Simulation summary

formula & space group & theory & result \\
\hline
Ag$_2$CuSr$_6$ & C2/m & r²SCAN & interband imaginary permittivity ε″ at 3 eV 3.0; interband imaginary permittivity ε″ at 5 eV 2.0 \\
K2N3 & Fdd2 & r2SCAN+rVV10 & ΔE$_f$ -0.12 eV per atom \\